First-principles data

At the DFT-r2SCAN level, monoclinic terbium oxyhydroxide shows a band center of the strongest IR absorption of 344 1/cm, a band strength A of the most intense IR absorption of 591 km/mol, a sum of infrared (IR) band intensities of 2338 km/mol and a highest polar longitudinal optical phonon frequency of 3812 1/cm.